Simulation summary

Within r²SCAN, the (0001) face of TiGe2 (titanium digermanide) (P6_222, no. 180) is found to have a surface energy of 1.59 J m⁻².

Within r²SCAN, with a core hole, Li4Al3NbO8 (P6_3/mmc, no. 194) (element: O) is found to have an average O 1s core-electron binding energy (CEBE) in the core-hole approach of 531.14 eV and a site-to-site spread in O 1s binding energy (max − min) of 0.89 eV.

TbReCo (Imma, no. 74) was studied in r²SCAN, where its shear modulus μ equals 53 GPa and its elastic modulus (E) equals 141 GPa.

patrónite (vanadium tetrasulfide) was studied in r²SCAN, where its enthalpy of formation equals -0.66 eV/atom.

Within r²SCAN, alpha-magnesium nitride is found to have a net spin moment of 0.00 μ_B/atom.

Within r²SCANh, In2AlP3 (P3m1, no. 156) is found to have a cell volume per atom of 23.8 Å³ per atom.

Ba3Bi2O6 (I4/mmm, no. 139) was studied in a photodiode's simulation (drift-diffusion, with HSE06's gap and carriers and r²SCAN's spectrum) (remark: for evenly absorbed light, since the calculation absorbs none), where its photodiode cut-off frequency equals 1.80 GHz and its saturation photocurrent per unit area equals 1103.1 A/cm².

Within harmonic phonons (r²SCAN+U, with PBEsol+U's Born charges), Fe2Al2As2O9 (Pbam, no. 55) is found to have a minimum Γ-point optical phonon frequency using r2SCAN with a Hubbard U correction (imaginary modes negative) of 111 cm-1, a highest zone-centre mode frequency from r²SCAN+U, neglecting LO–TO splitting of 872 cm-1, a lowest vibrational frequency among modes that double the unit cell (r2SCAN with Hubbard U, negative for an unstable mode) of 67 cm-1, a lowest phonon frequency ω_min in r2SCAN+U (negative if imaginary, otherwise set to 0) of 0 cm-1, a phonon ω_max (r2SCAN+U) of 886 cm-1 and an average phonon frequency (r2SCAN+U) of 407 cm-1.

Within r²SCAN+U, CaCo2Sb2O8 (Cmc2_1, no. 36) is found to have an enthalpy of formation of -1.81 eV/atom.

Within r²SCAN, Bi2In3O8 (C2/m, no. 12) is found to have a shear modulus μ of 33 GPa and an elastic modulus (E) of 90 GPa.

Within r²SCAN, MgPtIn (F-43m) is found to have an intermediate principal plasma energy normalized to the largest of 1, a solar absorptance αs (flat surface) of 24 %, a visible light transmission (VLT) at 10 nm film thickness of 42 %, a LSPR quality factor −ε′/ε″ (λ = 633 nm) of 2.26, a spectral reflectance at 633 nm of 83 % and a polarization-dependent reflectance difference (633 nm) of 0 points.

Within r²SCAN, of the electrons alone, at long wavelengths, Y2HfGeTe6 (C2/m, no. 12) is found to have a double refraction of 0.379 and a refractive index of 3.434.

CaInGaO4 (Pnma) was studied in r²SCAN, where its cell volume per atom equals 11.5 Å³ per atom.

Within GGA-PBEsol, Dy2CdGe2 (P4/mbm) is found to have a shear modulus μ of 52 GPa and an elastic modulus (E) of 130 GPa.

the (0001) NaMgPd3Hg4 surface (P6/mmm, no. 191) was studied in r²SCAN, where its surface energy equals 0.51 J m⁻².

TlGeTaO5 (Pna2_1, no. 33) was studied in r²SCAN, where its enthalpy of formation equals -2.25 eV/atom.